First-principles data

[r²SCAN+rVV10] Sc,F-codoped polar orthorhombic ZrO₂ (Pca2₁) with Sc on 12.5% of cation sites and F on 6.25% of anion sites, zero stress, single Zr₂₈Sc₄O₆₀F₄ SQS, single domain, axis 1 ∥ long axis, axis 3 ∥ P (fluorite reference): clamped-ion piezoelectric constant e33 = 0.59 C/m², e33 − e33^(0), with e33^(0) the clamped-ion term = -1.91 C/m², unrelaxed-ion elastic constant C33 = 409 GPa
[RPBE//r²SCAN+rVV10] hydroxylated monoclinic HfO2(-111), with 2.3 terminal OH and 2.3 bridging OH per nm², after adsorbing 3.1 HCl per nm², removal of one surface atom as HfCl4(g), 1.31 nm² cell (remark: not checked against measurements; a rebuilt layer, which a real surface needn't reach; an upper bound): energy of removal at the most favourable site found, using surface ligands where any are needed = 5.13 eV
[r2SCAN] a-In–Ga–Zn–O with cation ratio In:Ga:Zn = 2:1:3, O atom (bonded to 1 Ga and 2 Zn; to 1 In, 1 Ga and 1 Zn without the defect; 2.42 Å from the defect) at interstitial H (charge -1; as H on metal; nearest metals In at 1.7 Å, Ga at 2.6 Å, Zn at 2.7 Å, Ga at 2.8 Å and Zn at 3.1 Å) (remark: such values missed their lab check; a learned potential made the glass; usually not the lowest form at this charge; includes a lasting rearrangement of the glass): NQCC C_Q for ¹⁷O = 4.41 MHz, electric field gradient asymmetry parameter = 0.66
[r2SCAN] W replacing Ti at the (011) twin boundary in C54-phase TiSi₂, most stable site, one solute atom per 1.13 nm², with a the shortest axis and c the longest: solute-to-nearest-Si distance for the W solute = 2.50 Å, solute-to-nearest-Ti distance for the W solute = 3.18 Å, q_Bader of the W solute = 0.13 e, W solute Voronoi volume = 14.0 Å^3
[harmonic transition-state theory on rev-vdW-DF2] *C₆H₆ + *O → *cyclo[CCHCHCHCHCH] + *OH on the (111) facet of Ir (remark: this method missed its lab check on barriers): log10 k_fwd (s⁻¹ per site, unit coverages) at 200 °C = -4.6, log10 k_fwd (s⁻¹ per site, unit coverages) at 300 °C = -1.4, log10 k_fwd (s⁻¹ per site, unit coverages) at 400 °C = 0.8, base-10 logarithm of the per-site reverse rate constant in s⁻¹ at 300 °C and unit coverages = 5.0
[transition-state theory on HSE06-D3(BJ)//r²SCAN+rVV10] methyl-terminated amorphous SiO₂ with residual OH (2.8 Si-CH₃ and 1.4 OH per nm²), a model of SiOCH, reaction O-H* + Hf(MeCp)2Me(OMe) → O-Hf(MeCp)2(OMe)* + CH4 (Hf(MeCp)2Me(OMe) = methoxo(methyl)bis(methylcyclopentadienyl)hafnium), 1.45 nm² periodic slab, gas held at 10 Pa (remark: r2SCAN+rVV10 missed its lab check on sticking probabilities; one patch of a glass that a learned potential made; the slab may have a lower form; with estimated vibrations): common logarithm of the forward reaction rate coefficient (per second, from the adsorbed state) at 250 °C = 5.5
[r2SCAN] amorphous InGaZnO₄ quenched at 270 K/ps, In atom (bonded to 4 O and 1 H; to 5 O without the defect; 2.32 Å from the defect) at an O vacancy holding one H (charge +1; as H on metal; the missing O was bonded to 2 In and 1 Ga; nearest metals Ga at 1.9 Å, In at 2.3 Å, In at 2.6 Å, Zn at 2.8 Å and In at 3.1 Å) (remark: not checked against measurements; a learned potential made the glass; without the cell's charged background, about 0.2 eV higher per unit of positive charge; with the core hole its sign may differ): initial-state In 1s binding energy relative to the average for indium in the defect-free film = 0.61 eV, initial-state In 1s core-level binding energy shift relative to the same atom in the defect-free structure = 0.46 eV
[ωB97M-V/SMD//B3LYP-D4] second transition state in the aqueous cleavage of the Si-O bond of Si(OH)3-OB(OH)3⁻ (a cluster model of borosilicate glass) by water, 3 further explicit waters, in pure water, associative path; at this point: 2 H transfers: Wiberg bond order between the central Si and the leaving O = 0.53, IAO partial charge of the central Si = 1.85 e, IAO charge q(O) of the leaving atom = -0.88 e
[RPBE//rev-vdW-DF2] reaction Al(N(CH3)2)(C2H5)* → Al(N(CH3)2)* + C2H5* on Al/Sc-terminated Al3Sc(111) (remark: this method puts whole depositions too far uphill): reaction energy for separately adsorbed reactants and products = 0.39 eV
[ωB97M(2)//PBE0-D3(BJ)] gas-phase reaction BH2(CF3) → BH + CHF3 (remark: not checked against measurements): single-step barrier height in enthalpy at 298 K = 412.0 kJ mol⁻¹
[LAK on r²SCAN geometries] amorphous Ga-Zn oxide (Ga:Zn = 2:1), Ga atom (neighbours O at 1.80, 1.81, 1.83 and 1.89 Å; nearest metal Zn at 3.00 Å; 4.66 Å from the defect) at an O vacancy holding one H (charge 0; as H on metal; the missing O was bonded to 3 Ga; nearest metals Ga at 1.6 Å, Ga at 2.1 Å, Ga at 2.1 Å, Zn at 3.4 Å and Ga at 3.5 Å) (remark: not checked against measurements; a learned potential made the glass; the isotropic part lacks core polarization; this form is never the stable one in HSE06): a_iso for ⁶⁹Ga = 53.3 MHz, smallest-magnitude principal value of the ⁶⁹Ga hyperfine tensor = 49.3 MHz, ⁶⁹Ga hyperfine principal value (intermediate in magnitude) = 49.7 MHz, ⁶⁹Ga hyperfine coupling Azz (largest-magnitude principal value) = 60.8 MHz
[PBEsol] a single Ir adatom on Mo(110) under 1.5% of biaxial tension (remark: the same calculation in r2SCAN+rVV10 missed its lab check on metal adatoms): E_ads (vs. isolated atom, negative = bound) = -8.195 eV
[rev-vdW-DF2] a 3-layer stack of InSe in AbbA BccB CaaC stacking, sites lettered from the bottom, anions in capitals (remark: not checked against measurements): lattice constant a (taken from the isolated layer and kept fixed) = 4.035 Å, interlayer E_bind (per interface) = 15.87 meV/Å^2, potential step (top vacuum minus bottom vacuum) = -15.1 mV, perpendicular 2D polarization P⊥ (positive from bottom to top) = -0.134 pC/m
[RPBE//rev-vdW-DF2] CH₂CH adsorbate on a Mo/Si-terminated (110) slab of tetragonal MoSi₂ (remark: the same calculation in rev-vdW-DF2 missed its lab check): formation energy with CH₄(g) and H₂(g) as reference states = 2.31 eV
[PBEsol] Y_Hf point defect in a-HfO₂ sandwiched by Ru(0001) contacts, mixed O/Ru site (5 O, 3 Ru), 2.7 Å from the electrode's outermost plane at interface 1, 10.5×10¹³ cm⁻² (remark: one site in one model; not checked against measurements): formation energy at the electrode's Fermi level (against hcp Y and hcp Hf) = -0.39 eV
[TASK on r²SCAN geometries] Ge:Sb (Fd-3m, [Sb] = 2.0×10²⁰ cm⁻³, 0.463% of Ge sites), neutral dopants on a regular lattice, r2SCAN cell of the dopant-free crystal, SOC off, L valley used for the CBM (remark: not checked against measurements): number of conduction electrons per impurity atom = 1